First-principles data

Task: estimate the Boltzmann equation in the hybrid HSE06, with Sr's mass set to 300 result for SrV$_4$O$_9$ (No. 85) (temperature: 300, mass of: Sr, mass: 300.0) (remark: without scattering by spins).
Answer: HSE06 Boltzmann-transport mean phonon thermal conductivity at room temperature with mass substitution on one element 4.14 W/(m K), lattice thermal conductivity along the most conductive direction at room temperature from the Boltzmann transport equation (HSE06, atomic mass of one element changed) 5.06 W/(m K), lattice thermal conductivity along the least conductive direction at room temperature (BTE, HSE06, atomic mass of one element changed) 2.30 W/(m K), ratio of maximum to minimum directional lattice thermal conductivity at room temperature from the Boltzmann transport equation with HSE06 and a modified atomic mass for one element 2.20, isotopically pure κ$_{lat}$ at room temperature (orientational average, phonon BTE, HSE06, mass substitution on one element) 4.20 W/(m K) and lattice thermal conductivity along the a axis at room temperature from the Boltzmann transport equation using HSE06, with the mass of one element altered 5.06 W/(m K)

Task: estimate the Boltzmann equation in the hybrid HSE06, with Se's mass set to 32.1 result for La4O4Se2S (Amm2) (temperature: 300, mass of: Se, mass: 32.1).
Answer: HSE06 Boltzmann-transport mean phonon thermal conductivity at room temperature with mass substitution on one element 4.33 W/(m K), lattice thermal conductivity along the most conductive direction at room temperature from the Boltzmann transport equation (HSE06, atomic mass of one element changed) 6.02 W/(m K), lattice thermal conductivity along the least conductive direction at room temperature (BTE, HSE06, atomic mass of one element changed) 2.40 W/(m K), ratio of maximum to minimum directional lattice thermal conductivity at room temperature from the Boltzmann transport equation with HSE06 and a modified atomic mass for one element 2.51, isotopically pure κ$_{lat}$ at room temperature (orientational average, phonon BTE, HSE06, mass substitution on one element) 4.35 W/(m K) and mean relative phonon linewidth at room temperature (BTE, HSE06, one element's mass changed) 2.01 %

Q: What does Boltzmann equation in the hybrid HSE06, with Li's mass set to 107.9 give for Li$_2$MgGeS$_4$ (No. 82) (temperature: 300, mass of: Li, mass: 107.9)?
A: The HSE06 Boltzmann-transport mean phonon thermal conductivity at room temperature with mass substitution on one element is 3.37 W/(m K), the lattice thermal conductivity along the most conductive direction at room temperature from the Boltzmann transport equation (HSE06, atomic mass of one element changed) is 3.61 W/(m K), the lattice thermal conductivity along the least conductive direction at room temperature (BTE, HSE06, atomic mass of one element changed) is 3.26 W/(m K), the ratio of maximum to minimum directional lattice thermal conductivity at room temperature from the Boltzmann transport equation with HSE06 and a modified atomic mass for one element is 1.11, the isotopically pure κ$_{lat}$ at room temperature (orientational average, phonon BTE, HSE06, mass substitution on one element) is 3.48 W/(m K) and the mean relative phonon linewidth at room temperature (BTE, HSE06, one element's mass changed) is 2.20 %.

Q: What does Boltzmann equation in the hybrid HSE06, with Zn's mass set to 111 give for ZnBeTe$_2$ (No. 122) (temperature: 300, mass of: Zn, mass: 111.0)?
A: The HSE06 Boltzmann-transport mean phonon thermal conductivity at room temperature with mass substitution on one element is 10.96 W/(m K), the lattice thermal conductivity along the most conductive direction at room temperature from the Boltzmann transport equation (HSE06, atomic mass of one element changed) is 11.15 W/(m K), the lattice thermal conductivity along the least conductive direction at room temperature (BTE, HSE06, atomic mass of one element changed) is 10.59 W/(m K), the ratio of maximum to minimum directional lattice thermal conductivity at room temperature from the Boltzmann transport equation with HSE06 and a modified atomic mass for one element is 1.05, the isotopically pure κ$_{lat}$ at room temperature (orientational average, phonon BTE, HSE06, mass substitution on one element) is 11.57 W/(m K) and the mean relative phonon linewidth at room temperature (BTE, HSE06, one element's mass changed) is 0.57 %.

Q: What does Boltzmann equation in the hybrid HSE06, with Y's mass set to 169 give for pyrochlore yttrium pyrogermanate (temperature: 300, mass of: Y, mass: 169.0)?
A: The HSE06 Boltzmann-transport mean phonon thermal conductivity at room temperature with mass substitution on one element is 5.91 W/(m K), the lattice thermal conductivity along the most conductive direction at room temperature from the Boltzmann transport equation (HSE06, atomic mass of one element changed) is 5.91 W/(m K), the lattice thermal conductivity along the least conductive direction at room temperature (BTE, HSE06, atomic mass of one element changed) is 5.91 W/(m K), the ratio of maximum to minimum directional lattice thermal conductivity at room temperature from the Boltzmann transport equation with HSE06 and a modified atomic mass for one element is 1.00, the isotopically pure κ$_{lat}$ at room temperature (orientational average, phonon BTE, HSE06, mass substitution on one element) is 5.93 W/(m K) and the mean relative phonon linewidth at room temperature (BTE, HSE06, one element's mass changed) is 2.25 %.

Task: estimate the Boltzmann equation in the hybrid HSE06+D3, with In's mass set to 54.9 result for InSiS$_3$ (No. 162) (temperature: 300, mass of: In, mass: 54.9) (remark: relaxed again to a c axis 7% shorter than its try's).
Answer: HSE06 Boltzmann-transport mean phonon thermal conductivity at room temperature with mass substitution on one element 7.26 W/(m K), lattice thermal conductivity along the most conductive direction at room temperature from the Boltzmann transport equation (HSE06, atomic mass of one element changed) 9.37 W/(m K), lattice thermal conductivity along the least conductive direction at room temperature (BTE, HSE06, atomic mass of one element changed) 3.05 W/(m K), ratio of maximum to minimum directional lattice thermal conductivity at room temperature from the Boltzmann transport equation with HSE06 and a modified atomic mass for one element 3.08, isotopically pure κ$_{lat}$ at room temperature (orientational average, phonon BTE, HSE06, mass substitution on one element) 7.30 W/(m K) and mean relative phonon linewidth at room temperature (BTE, HSE06, one element's mass changed) 1.53 %

Q: What does Boltzmann equation in the hybrid HSE06, with Mn's mass set to 24.3 give for MgMnGe2O6 (C2/c) (temperature: 300, mass of: Mn, mass: 24.3) (remark: without scattering by spins)?
A: The HSE06 Boltzmann-transport mean phonon thermal conductivity at room temperature with mass substitution on one element is 7.02 W/(m K), the lattice thermal conductivity along the most conductive direction at room temperature from the Boltzmann transport equation (HSE06, atomic mass of one element changed) is 10.16 W/(m K), the lattice thermal conductivity along the least conductive direction at room temperature (BTE, HSE06, atomic mass of one element changed) is 5.31 W/(m K), the ratio of maximum to minimum directional lattice thermal conductivity at room temperature from the Boltzmann transport equation with HSE06 and a modified atomic mass for one element is 1.91, the isotopically pure κ$_{lat}$ at room temperature (orientational average, phonon BTE, HSE06, mass substitution on one element) is 7.10 W/(m K) and the lattice thermal conductivity along the a axis at room temperature from the Boltzmann transport equation using HSE06, with the mass of one element altered is 5.97 W/(m K).

Task: estimate the Boltzmann equation in the hybrid HSE06, with Lu's mass set to 45 result for zircon lutetium orthovanadate (temperature: 300, grain: 20, mass of: Lu, mass: 45.0).
Answer: HSE06 Boltzmann-transport mean phonon thermal conductivity at room temperature with mass substitution on one element 9.27 W/(m K), lattice thermal conductivity along the most conductive direction at room temperature from the Boltzmann transport equation (HSE06, atomic mass of one element changed) 10.97 W/(m K), lattice thermal conductivity along the least conductive direction at room temperature (BTE, HSE06, atomic mass of one element changed) 8.42 W/(m K), ratio of maximum to minimum directional lattice thermal conductivity at room temperature from the Boltzmann transport equation with HSE06 and a modified atomic mass for one element 1.30, isotopically pure κ$_{lat}$ at room temperature (orientational average, phonon BTE, HSE06, mass substitution on one element) 9.28 W/(m K) and mean relative phonon linewidth at room temperature (BTE, HSE06, one element's mass changed) 1.92 %

Q: What does Boltzmann equation in the hybrid HSE06, with Ca's mass set to 112.4 give for CaSnO3 (R-3) (temperature: 300, mass of: Ca, mass: 112.4)?
A: The HSE06 Boltzmann-transport mean phonon thermal conductivity at room temperature with mass substitution on one element is 10.02 W/(m K), the lattice thermal conductivity along the most conductive direction at room temperature from the Boltzmann transport equation (HSE06, atomic mass of one element changed) is 10.64 W/(m K), the lattice thermal conductivity along the least conductive direction at room temperature (BTE, HSE06, atomic mass of one element changed) is 8.77 W/(m K), the ratio of maximum to minimum directional lattice thermal conductivity at room temperature from the Boltzmann transport equation with HSE06 and a modified atomic mass for one element is 1.21, the isotopically pure κ$_{lat}$ at room temperature (orientational average, phonon BTE, HSE06, mass substitution on one element) is 10.20 W/(m K) and the mean relative phonon linewidth at room temperature (BTE, HSE06, one element's mass changed) is 1.48 %.

Q: What does Boltzmann equation in the hybrid HSE06, with Cu's mass set to 300 give for Cu$_3$MgFe$_2$O$_8$ (No. 12) (temperature: 300, mass of: Cu, mass: 300.0) (remark: without scattering by spins)?
A: The HSE06 Boltzmann-transport mean phonon thermal conductivity at room temperature with mass substitution on one element is 19.35 W/(m K), the lattice thermal conductivity along the most conductive direction at room temperature from the Boltzmann transport equation (HSE06, atomic mass of one element changed) is 21.58 W/(m K), the lattice thermal conductivity along the least conductive direction at room temperature (BTE, HSE06, atomic mass of one element changed) is 17.34 W/(m K), the ratio of maximum to minimum directional lattice thermal conductivity at room temperature from the Boltzmann transport equation with HSE06 and a modified atomic mass for one element is 1.24, the isotopically pure κ$_{lat}$ at room temperature (orientational average, phonon BTE, HSE06, mass substitution on one element) is 20.08 W/(m K) and the lattice thermal conductivity along the a axis at room temperature from the Boltzmann transport equation using HSE06, with the mass of one element altered is 18.79 W/(m K).

Q: What does Boltzmann equation in the hybrid HSE06, with Li's mass set to 100 give for LiCa$_2$FeN$_2$ (No. 136) (temperature: 300, mass of: Li, mass: 100.0) (remark: without scattering by spins)?
A: The HSE06 Boltzmann-transport mean phonon thermal conductivity at room temperature with mass substitution on one element is 5.59 W/(m K), the lattice thermal conductivity along the most conductive direction at room temperature from the Boltzmann transport equation (HSE06, atomic mass of one element changed) is 5.84 W/(m K), the lattice thermal conductivity along the least conductive direction at room temperature (BTE, HSE06, atomic mass of one element changed) is 5.08 W/(m K), the ratio of maximum to minimum directional lattice thermal conductivity at room temperature from the Boltzmann transport equation with HSE06 and a modified atomic mass for one element is 1.15, the isotopically pure κ$_{lat}$ at room temperature (orientational average, phonon BTE, HSE06, mass substitution on one element) is 5.97 W/(m K) and the lattice thermal conductivity along the a axis at room temperature from the Boltzmann transport equation using HSE06, with the mass of one element altered is 5.84 W/(m K).

Task: estimate the Boltzmann equation in the hybrid HSE06, with S's mass set to 79 result for Zn4Se3S (P-43m) (temperature: 300, mass of: S, mass: 79.0).
Answer: HSE06 Boltzmann-transport mean phonon thermal conductivity at room temperature with mass substitution on one element 16.44 W/(m K), lattice thermal conductivity along the most conductive direction at room temperature from the Boltzmann transport equation (HSE06, atomic mass of one element changed) 16.44 W/(m K), lattice thermal conductivity along the least conductive direction at room temperature (BTE, HSE06, atomic mass of one element changed) 16.44 W/(m K), ratio of maximum to minimum directional lattice thermal conductivity at room temperature from the Boltzmann transport equation with HSE06 and a modified atomic mass for one element 1.00, isotopically pure κ$_{lat}$ at room temperature (orientational average, phonon BTE, HSE06, mass substitution on one element) 17.30 W/(m K) and mean relative phonon linewidth at room temperature (BTE, HSE06, one element's mass changed) 0.90 %